Calculated properties

Task: estimate the ωB97M-V//ωB97X-D3(BJ) result for the gas-phase dissociation WI6⁺ (rearranged) → WI5 + I⁺ (remark: not checked against measurements; far from the other functionals; includes a large, rough spin-orbit shift).
Answer: dissociation energy at 0 K 3.47 eV

Task: estimate the ωB97M-V//ωB97X-D3(BJ) result for the gas-phase dissociation MoO2Cl(OiPr)⁻ → MoO2(OiPr) + Cl⁻ (remark: not checked against measurements).
Answer: dissociation energy at 0 K 2.67 eV

Q: What does ωB97M-V//ωB97X-D3(BJ) give for the gas-phase dissociation AlMe2(SiCl3)⁺ (rearranged) → AlMe2⁺ + SiCl3 (remark: not checked against measurements)?
A: The dissociation energy at 0 K is 0.93 eV.

Task: estimate the ωB97M-V//ωB97X-D3(BJ) result for the gas-phase reaction TiCl₂Br⁻ → TiClBr⁻ + Cl (remark: not checked against measurements; a ground state's spin is unsure).
Answer: dissociation energy at 0 K 5.31 eV

Q: What does ωB97M-V//ωB97X-D3(BJ) give for the gas-phase dissociation MoCp2(OH)⁺ → MoCp2⁺ + OH (remark: not checked against measurements)?
A: The dissociation energy at 0 K is 3.37 eV.

Task: estimate the ωB97M-V//ωB97X-D3(BJ) result for the gas-phase dissociation CuMe2⁺ (rearranged) → CuMe + CH3⁺ (remark: not checked against measurements; the double hybrid and the other functionals disagree).
Answer: dissociation energy at 0 K 4.61 eV

Q: What does ωB97M-V//ωB97X-D3(BJ) give for the gas-phase dissociation TeMe(SiH3)⁺ → Te(SiH3)⁺ + CH3 (remark: not checked against measurements)?
A: The dissociation energy at 0 K is 2.72 eV.

Task: estimate the ωB97M-V//ωB97X-D3(BJ) result for the gas-phase unimolecular decomposition of the RuFCl₃ cation to RuCl₃ + F⁺ (remark: not checked against measurements).
Answer: dissociation energy at 0 K 10.57 eV